First-principles data

| compound | space group | case | method | remark | ΔEf [eV] |
|---|---|---|---|---|---|
| orthorhombic Cd₆STe₅ | C222 | neutral S antisite on the Te site (site 1 of 3), 24-atom host supercell, chemical potentials taken from the elemental phases | vdW-DF2 | doubtful: it includes the strain energy of another functional's geometry | -1.19 |
| monoclinic SScSe | C2/m | neutral H in an interstitial position, 36-atom host supercell, chemical potentials taken from the elemental phases | PBEsol | - | 0.58 |
| tetragonal hafnium germanate | I4₁/amd | neutral O vacancy, 36-atom host supercell, chemical potentials taken from the elemental phases | HSE06 | - | 3.84 |
| hexagonal NiY₈ | P6̄2m | neutral Y self-interstitial, Ni-rich limit, 27-atom supercell | PBEsol | - | 1.98 |
| rhombohedral Al₇Y₃Zn₂ | R3̄m | neutral Y vacancy (20-fold site), 48-atom host supercell, chemical potentials taken from the elemental phases | PBEsol | - | 2.84 |
| Sc3InS | Pm-3m | neutral H interstitial, 40-atom cell, from the pure elements | MACE-MPA-0 (machine-learned potential) | - | -0.08 |
| orthorhombic CaMgSb₂ | Pmmn | neutral H in an interstitial position, 32-atom host supercell, chemical potentials taken from the elemental phases | r2SCAN | doubtful: the cells may differ in a second way, such as a distortion that only some of them made, so their differences needn't come from the stated change | 0.69 |
| rutile-type ruthenium dioxide | - | neutral O vacancy, O-rich limit, 24-atom supercell | PBEsol | - | 3.84 |
| rhombohedral AsNi₂O₆Sc | R3 | neutral Ni vacancy (site 1 of 2), 40-atom host supercell, chemical potentials taken from the elemental phases | PBEsol | - | 1.49 |
| TaPO5 | P4/nmm | neutral O interstitial, 28-atom cell, from the pure elements | MACE-MPA-0 (machine-learned potential) | - | 1.53 |
| trigonal AlFe₈Nb₂Ta | P3m1 | neutral Al antisite on the Fe site (site 4 of 4), 36-atom host supercell, chemical potentials taken from the elemental phases | r2SCAN | - | -0.38 |
| hexagonal Ge₂Ni₃SiTi₃ | P6̄2m | neutral Ge vacancy, 27-atom host supercell, chemical potentials taken from the elemental phases | MACE-MPA-0 (machine-learned potential) | - | 3.06 |
| rhombohedral GeSi₁₃ | R3 | neutral H in an interstitial position, Si-rich limit, 28-atom supercell | optB88-vdW | doubtful: it includes the strain energy of another functional's geometry | 1.58 |
| Ir2Co5Ni3 | Cm | neutral Ir vacancy (next to 4 Co, 3 Ir and 5 Ni), 30-atom cell, from the pure elements | PBEsol | - | 1.69 |
| Pt9AlSn2 | P4/mmm | neutral Sn vacancy, 24-atom cell, from the pure elements | HSE06 | doubtful: it includes the strain energy of another functional's geometry | 3.47 |
| rhombohedral ClCsHRb | R3m | neutral Cs self-interstitial, 28-atom host supercell, chemical potentials taken from the elemental phases | r2SCAN | - | 2.07 |
| tetragonal Cu₆TaTe₈V | P4̄m2 | neutral Te antisite on the Cu site (site 1 of 3), 32-atom host supercell, chemical potentials taken from the elemental phases | r2SCAN | doubtful: it includes the strain energy of another functional's geometry | 3.18 |
| cubic Ba₂O₆TaTi | Fm3̄m | neutral Ta antisite on the Ti site, 40-atom host supercell, chemical potentials taken from the elemental phases | HSE06 | doubtful: it includes the strain energy of another functional's geometry | 1.72 |
| CdS | R3m | neutral Cd vacancy (site 2 of 3), 24-atom cell, S-rich | PBEsol | doubtful | 2.78 |
| monoclinic Mg₂S₃Se₃Zn₄ | Cm | neutral Se vacancy (next to 1 Mg and 3 Zn), 48-atom host supercell, chemical potentials taken from the elemental phases | r2SCAN+D4 | doubtful: it includes the strain energy of another functional's geometry | 4.12 |
| Tl2Cu2HfSe4 | C2/m | neutral Cu vacancy, 27-atom cell, from the pure elements | HSE06 | doubtful: it includes the strain energy of another functional's geometry | 1.05 |
| orthorhombic As₅Ga₈Sb₃ | Pmm2 | neutral As antisite on the Ga site (site 1 of 6), 32-atom host supercell, chemical potentials taken from the elemental phases | AM05 | doubtful: it includes the strain energy of another functional's geometry | 1.81 |
| Sr3Ca5 | R-3m | neutral Ca vacancy (site 1 of 3), 32-atom cell, Ca-rich | SevenNet-0 (machine-learned potential) | - | 0.64 |
| tetragonal Ir₂Sc₃Zn | P4/mmm | neutral Ir antisite on the Zn site, 24-atom host supercell, chemical potentials taken from the elemental phases | PBEsol | - | -1.06 |
| tetragonal Co₄Fe₃Si | I4/mmm | neutral Fe vacancy (8-fold site), 32-atom host supercell, chemical potentials taken from the elemental phases | MACE-MPA-0 (machine-learned potential) | - | 1.32 |
| BaAg6In6 | C2/m | neutral Ba-on-In antisite (site 1 of 3), 26-atom cell, from the pure elements | r2SCAN+SOC | doubtful: it includes the strain energy of another functional's geometry | 0.65 |
| trigonal Al₃Cu₂NiY₃ | P31m | neutral Cu antisite on the Y site, 27-atom host supercell, chemical potentials taken from the elemental phases | PBEsol | - | 2.20 |
| Bi5SbS3Te6 | - | neutral S vacancy (site 1 of 3) in a sheet, 30-atom cell, from the pure elements | PBEsol | - | 1.53 |
| orthorhombic Ge₆Ta₉V | Amm2 | neutral Ta antisite on the Ge site (site 1 of 4), 32-atom host supercell, chemical potentials taken from the elemental phases | PBEsol | - | 2.39 |
| triclinic CdIn₂SeTe₃ | P1 | neutral In vacancy (site 1 of 2), 35-atom host supercell, chemical potentials taken from the elemental phases | PET-OMat-S (machine-learned potential) | - | 2.82 |
| monoclinic AsIn₂P | Cm | neutral In vacancy (site 2 of 8), 32-atom host supercell, chemical potentials taken from the elemental phases | HSE06 | doubtful: it includes the strain energy of another functional's geometry | 5.13 |
| Rh2NiGa3 | P4/mmm | neutral Rh vacancy, 24-atom cell, from the pure elements | MACE-MPA-0 (machine-learned potential) | - | 1.23 |